First-principles data

RPBE//rev-vdW-DF2 run on the reaction BH2N(C(CH3)(NCH3))(CH3)* → Me-amd* + BH2* on Ru(10-15), Me-amd: N,N'-dimethylacetamidinate (remark: a lower, chelated state may have been missed) finished: activation barrier from the adsorbed reactant = 0.41 eV
LAK ΔSCF on r2SCAN geometries run on non-crystalline In-Ga oxide of metal composition In:Ga = 1:5, O atom (of a hydroxyl; neighbours Ga at 1.87 Å (which has 4 O), Ga at 2.29 Å (5 O); H at 0.969 Å; 0.97 Å from the defect) at interstitial H (charge -1; as a hydroxyl; nearest metals Ga at 2.4 Å, Ga at 2.6 Å, Ga at 2.7 Å, Ga at 2.7 Å and Ga at 2.8 Å) (remark: a learned potential made the glass; metals trap two of the electrons, and in HSE06 such forms are almost never as stable as charge +1; without the cell's charged background, about 0.2 eV higher per unit of positive charge) finished: core-level O 1s binding-energy shift (relative to its element's mean in the defect-free film) = 1.29 eV
r2SCAN run on Co diffusion along the Σ13 (510)[001] symmetric tilt grain boundary in fcc Cu (remark: this method missed its lab check) finished: migration barrier of the pair of substitutional Co and a vacancy on Cu sites (along [001]) = 0.84 eV, migration barrier of the pair of substitutional Co and a vacancy on Cu sites (along [1-50]) = 1.47 eV, migration barrier of the Co interstitial or interstitialcy (along [001]) = 0.35 eV, migration barrier of the Co interstitial or interstitialcy (along [1-50]) = 1.77 eV
r2SCAN on HSE06 geometries run on zincblende GaP, point defect Sn_P, charge +1, spin 1, about C3v symmetry, nucleus: Ga with 3 P at 2.32 to 2.34 Å and 1 Sn at 2.64 Å, 2.64 Å from the atom with the most spin, mean of 3 alike (remark: the ground state is unsure) finished: net spin on the atom (in its Voronoi cell) = 0.134 electrons
r2SCAN+rVV10 run on Cl adsorbed on clean Si(100)-p(2×2) with tilted dimers, 3.4 atoms/nm², cell area 1.18 nm² (remark: this method missed its lab check on level shifts) finished: highest occupied level of the slab's upper half (relative to vacuum) = -5.75 eV, lowest unoccupied level of the slab's upper half (relative to vacuum) = -5.04 eV
HSE06 run on hexagonal GaN, point defect Mo_Ga, charge +2, spin 1/2, about Cs symmetry, nucleus: Ga with 4 N at 1.92 to 2.01 Å, 3.26 Å from the atom with the most spin, mean of 2 alike finished: quadrupole coupling eQVzz/h of ⁶⁹Ga = 25.5 MHz, field-gradient asymmetry η = 0.24, net spin on the atom (in its Voronoi cell) = 0.010 electrons, net s spin on the atom (in its PAW sphere) = 0.004 electrons, net p spin on the atom (in its PAW sphere) = 0.007 electrons, net d spin on the atom (in its PAW sphere) = 0.001 electrons
HSE06 run on α-Al2O3 (space group R-3c), interstitial Ni, charge -1, spin 1/2, about C1 symmetry, nucleus: Al with 5 O at 1.83 to 2.07 Å and 1 Ni at 2.28 Å, 2.28 Å from the atom with the most spin (remark: this charge is never the stable one; the isotropic part lacks core polarization) finished: principal ²⁷Al hyperfine value (smallest in size) = 443 MHz, principal ²⁷Al hyperfine value (middle in size) = 443 MHz, principal ²⁷Al hyperfine value (largest in size) = 482 MHz
TASK on r2SCAN geometries run on cubic SrTiO3 (Pm-3m) with Ge on 3.7% of the Ti sites (6.2×10²⁰ cm⁻³), periodic array of neutral dopants, at the undoped r2SCAN lattice, no spin-orbit coupling (remark: not checked against measurements) finished: shift on doping of the lowest level into which the conduction band edge splits = 0.018 eV, spectral weight of the lowest level into which the conduction band edge splits = 86 %, shift on doping of the second-lowest level into which the conduction band edge splits = 0.213 eV, spectral weight of the second-lowest level into which the conduction band edge splits = 11 %
r2SCAN+rVV10 run on Ge(100)-(2×1), with one H on each dimer atom, gain peak (mostly the umbrella of CH3 bonded to N) in the infrared difference spectrum (after less before, reacting groups only, field normal to the surface, 20 cm-1 line width) of the step Ge-H* + Hf(NEtMe)4 → Ge-NEtMe* + HfH(NEtMe)3, 1.3 nm² cell (remark: not checked against measurements; the product may have lower forms) finished: infrared intensity gained (per cell, as that of one line of the same height) = 1.2 km/mol
HSE06 run on interstitial carbon near the interfaces of SiO₂ with the two polar faces of 4H-SiC (model 3), 5.4 Å into 4H-SiC from interface 2, C face (000-1) of 4H-SiC against SiO₂, bonded to 1 C + 2 Si at charge +2 and to 4 Si at charge -2 (remark: one site in one model; the defect moves or rebonds away from this site; its depth differs with its charge) finished: net spin moment (charge state -2) = 0.00 μB, length of the C atom's shortest bond, to Si (charge state -2) = 1.795 Å, intrinsic atomic orbital (IAO) charge of the C atom (charge state -2) = -1.07 e
rev-vdW-DF2//r2SCAN+rVV10 run on initially bare tetragonal SrTiO3(001), SrO-ended, after adsorbing 9.9 HCl per nm², reaction HCl(g) → HCl(surface, split or whole), 1.21 nm² cell (remark: not checked against measurements; a rebuilt layer, which a real surface needn't reach) finished: mean reaction energy (from zero up to this coverage) = -1.61 eV, mean reaction energy (from 7.4 per nm² up to this coverage) = -1.09 eV
r2SCAN+rVV10 run on Ru(η5-C5H5)2 on clean IrO₂ (110), adsorbed without dissociation, 0.83/nm² (remark: partly dissociated, with a bond stretched by over 18%; distant slab atoms move, so it may depend on the cell's size; the thin slab distorts) finished: deformation energy of the surface = 1.46 eV, deformation energy of the adsorbate = 8.46 eV, interaction energy of the deformed adsorbate and surface = -13.22 eV, nonlocal dispersion term of the adsorption energy = -1.13 eV
ωB97X-D3(BJ) run on the gas-phase protolysis WOF2I2 + HI → WOFI3 + HF finished: W-I distance (new bond in the first product) = 2.62 Å, W-I Mayer bond order (new bond in the first product) = 1.10, Hirshfeld charge on the W in the first product = 0.60 e, H-F distance (new bond in the second product) = 0.93 Å, H-F Mayer bond order (new bond in the second product) = 0.97
PBEsol ΔSCF on r2SCAN+rVV10 geometries run on clean Ta(110) surface, Si atom (in C3H9Si; bonded to 3 C, and to 3 Ta of the surface) of reacted SiMe3Cl (split into C3H9Si (on Ta) and Cl (on Ta)), at a coverage of 0.81/nm² (remark: its lab check passed, but had no case like this; other products may be lower) finished: core-level Si 2p3/2 binding energy (from the Fermi level, calibrated to one measured line) = 99.87 eV
HISS + one-dimensional multiphonon theory with HSE06 coupling run on rutile SnO₂, point defect Cr_Sn, M_tot = 2 μ_B at q = +2, M_tot = 1 μ_B at q = +1 (remark: the spin is unsure; such values missed their lab check badly, and real capture can be far faster) finished: direct multiphonon capture cross-section at 300 K (hole capture at charge +1) = 1.2e-17 cm²
PBEsol on rescaled r2SCAN geometries run on Ti (space group P6₃/mmc), free-standing (10-11) slab, 2.9 nm thick,, 26-atomic-layer slab, Ti termination on both sides, each cut 0.37 Å above the adjacent layer, 300 K, current ∥ [1-210] (remark: not checked against measurements; functionals differ widely on its moments) finished: ballistic conductance per width (Fermi level shifted by -0.2 eV) = 20.2 G₀/nm, ballistic conductance per width (Fermi level shifted by -0.1 eV) = 19.8 G₀/nm, ballistic conductance per width (Fermi level shifted by +0.1 eV) = 23.2 G₀/nm, ballistic conductance per width (Fermi level shifted by +0.2 eV) = 28.7 G₀/nm
LAK with a full core hole on r2SCAN geometries run on amorphous In-Zn oxide (In:Zn = 1:2), O atom (neighbours In at 2.11 Å (which has 5 O), In at 2.14 Å (6 O), In at 2.14 Å (6 O), In at 2.27 Å (5 O)), defect-free, quenched sample 2, 1 eV broadening, energy scale calibrated to ZnO's measured peak (remark: not checked against measurements; a learned potential made the glass) finished: peak cross-section of the O K-edge absorption (1st of 2 peaks) = 1.17 Mb, peak cross-section of the O K-edge absorption (2nd of 2 peaks) = 0.71 Mb
PBEsol on HSE06 geometries run on monoclinic Ga₂O₃, point defect Os_Ga, charge +2, spin 3/2, on the Ga site with 6 O at a mean 2.00 Å, about Cs symmetry, nucleus: Os with 6 O at 1.92 to 2.00 Å, part of the defect and with the most spin (remark: transition-metal guests' couplings missed their lab check; much of the isotropic part may be the PAW potential's error; the PAW potential made test molecules' isotropic parts too large; the orbital term is left out, and may be large; the isotropic part lacks core polarization) finished: isotropic ¹⁸⁹Os hyperfine coupling a = -196 MHz
r2SCAN+rVV10 run on hydroxylated monoclinic ZrO₂(-111) surface (4.5 bridging OH/nm²), surface Zr atom (bonded to 6 O, and to C of the adsorbate; 1.6 Å below the adsorbate-free surface's top heavy atom) beside intact adsorbed pyrrole, at a coverage of 0.75/nm² finished: shortest bond length Zr-O = 2.01 Å, longest bond length Zr-O = 2.33 Å, bond length Zr-C (to the adsorbate) = 2.88 Å
LC-ωPBE-D3(BJ)/SMD//B3LYP-D4 with no outer waters run on the aqueous conversion of [Zr(C2H4NO2)(C2H5NO2)(OH)(H2O)3]²⁺ (pentagonal bipyramidal, singlet, ligand bound by 1 amine N and 2 carboxyl O, protonated at amine N) to [Zr(C2H5NO2)2(OH)2(H2O)2]²⁺ (pentagonal bipyramidal, singlet, ligand bound by 3 carboxyl O, protonated at amine N ×2), balanced by liquid water; ligand, in any protonation state: glycinate (remark: not checked against measurements) finished: standard Gibbs energy change at 25 °C = 1.2 kJ/mol
r2SCAN+rVV10 on rev-vdW-DF2 geometries run on bare NiAl(110), ordered monolayer of the phosphonic acid C12H24F3O3P (R-PO(OH)2 → RPO3H* + ½ H2, R = 12,12,12-trifluorododecyl), 2.89 molecules per nm², 1 per cell (remark: this kind of calculation missed its lab check; such changes were mostly too negative) finished: change in work function on coating = -1.22 eV
optB88-vdW on rev-vdW-DF2 geometries run on bare Ir(111), ordered monolayer of the phosphonic acid C6H7O3P (R-PO(OH)2 → RPO3H* + ½ H2, R = phenyl), 4.49 molecules per nm², 2 per cell (remark: this kind of calculation missed its lab check; such changes were mostly too negative; noisy by about 0.05 eV) finished: change in work function on coating = -2.50 eV
RPBE//rev-vdW-DF2 run on CH₃CH(CH₃)NC(CH₂)NC(CH₃)CH₃* → CH₃CH(CH₃)NC(CH₂)NC(CH₂)CH₃* + H* step on the (001) face of Al/Cu-terminated η2-CuAl, indexed with b < c < a (remark: not checked against measurements) finished: reaction energy (each species adsorbed separately) = -0.32 eV
r2SCAN run on Sn at the coincidence boundary between Ru (0001) and WC-prototype TaN (0001) terminated by Ta, most compressed Ru site, solute density 1/1.01 nm⁻², coincidence cell 16:13, twist 13.9°, ε(TaN) = 2.2%, 2.2% (remark: not checked against measurements; an idealized interface, with no sites tried inside the TaN) finished: segregation energy from a substitutional site in bulk Ru (negative if bound) = 0.27 eV
r2SCAN run on amorphous In-Ga-Zn oxide (In:Ga:Zn = 1:1:4), O atom (bonded to 4 Zn; 3.17 Å from the defect) at an O vacancy with one H 2.1 Å away (charge -1; as H on metal; the missing O was bonded to 1 Ga and 2 Zn; the metals nearest to the vacant site are Ga at 1.5 Å, Zn at 1.6 Å, Zn at 1.9 Å, Ga at 3.3 Å and Zn at 3.4 Å) (remark: not checked against measurements; a learned potential made the glass; it may ionize in a larger cell; metals trap two of the electrons, and in HSE06 such forms are almost never as stable as charge +1; without the cell's charged background, about 0.2 eV higher per unit of positive charge; with the core hole its sign may differ) finished: initial-state O 1s binding-energy shift (relative to its element's mean in the defect-free film) = -0.28 eV, initial-state O 1s binding-energy shift (relative to the same atom without the defect) = 0.05 eV
HSE06 run on HfZrO₄ (space group Pc), point defect Mn_Hf, polar orthorhombic phase, Hf and Zr in alternate (001) planes, charge 0, spin 3/2, about C1 symmetry, nucleus: Mn with 6 O at 1.85 to 2.06 Å, part of the defect and with the most spin (remark: transition-metal guests' couplings missed their lab check; the orbital term is left out, and may be large) finished: principal ⁵⁵Mn hyperfine value (smallest in size) = -111 MHz, principal ⁵⁵Mn hyperfine value (middle in size) = -125 MHz, principal ⁵⁵Mn hyperfine value (largest in size) = -135 MHz, core-polarization part of the isotropic ⁵⁵Mn hyperfine coupling = -265 MHz
r2SCAN ΔSCF run on non-crystalline Ga-Zn oxide of metal composition Ga:Zn = 2:1, Ga atom (with a share of the trapped electrons; neighbours O at 1.87, 1.89 and 1.97 Å; nearest metal Ga at 2.43 Å; 3.09 Å from the defect) at interstitial H (charge -1; as a hydroxyl; nearest metals Ga at 2.5 Å, Ga at 2.5 Å, Ga at 2.6 Å, Ga at 3.0 Å and Ga at 3.1 Å) (remark: not checked against measurements; a learned potential made the glass; metals trap two of the electrons; includes a lasting rearrangement of the glass; without the cell's charged background, about 0.2 eV higher per unit of positive charge) finished: core-level Ga 2p binding-energy shift (relative to its element's mean in the defect-free film) = -0.35 eV
LAK on r2SCAN geometries run on amorphous In-Ga-Zn oxide (In:Ga:Zn = 5:1:6), Zn atom (bonded to 4 O at 1.96 to 2.05 Å), defect-free, quenched sample 7 (remark: such values missed their lab check; a learned potential made the glass) finished: quadrupole coupling C_Q of ⁶⁷Zn = 23.7 MHz
HISS run on Al on In's site near the interface of amorphous Al2O3 on amorphous In3GaZn2O8, 0.1 Å into the amorphous Al2O3 from interface 1, at a site bonded to 5 O (remark: one site in one model; shallow levels aren't counted) finished: stable charge with the Fermi level at the VBM of amorphous In3GaZn2O8 = 2 e, stable charge with the Fermi level at the CBM of amorphous In3GaZn2O8 = 0.00 e
DD-PBE0 run on Cl on O's site in amorphous In-Ga-Zn oxide (In:Ga:Zn = 2:3:1), at an O site originally bonded to Ga at 1.85 Å, Ga at 2.02 Å, In at 2.09 Å (remark: a learned potential made the glass; not checked against measurements; one site in one model) finished: Fermi level, counted upwards from the conduction band minimum, at which the ion takes two electrons and parts into a neutral O vacancy and a distant ion (charge +1) = 0.07 eV
LC-ωPBE-D3(BJ)/SMD//B3LYP-D4 run on wet-etch step in which aqueous F⁻ breaks the Si-Cl bond of Si(SiH₃)₃-Cl (a model cluster for silicon previously etched with a halogen), explicit solvation by 4 further H2O, 1 mol dm⁻³ etchant, by an associative mechanism (remark: this method missed its lab check; the change with temperature is unreliable; rough, as its top isn't a saddle) finished: log10 of the Eyring rate per bond in s⁻¹ (80 °C, 1 mol/L of etchant) = 6.8
r2SCAN ΔSCF on r2SCAN+rVV10 geometries run on hydroxylated monoclinic HfO₂ (-111) facet with 2.3 terminal OH and 2.3 μ-OH groups per nm², C atom (bonded to 3 H and C; one of 3 alike) of intact adsorbed tBuNH2, at a coverage of 0.76/nm² (remark: not checked against measurements) finished: core-level C 1s binding-energy shift (relative to C bonded to 3 H and C in gaseous tBuNH2) = -0.19 eV, initial-state part of the C 1s shift (relative to C bonded to 3 H and C in gaseous tBuNH2) = 0.76 eV, final-state (screening) part of the C 1s shift (relative to C bonded to 3 H and C in gaseous tBuNH2) = -0.95 eV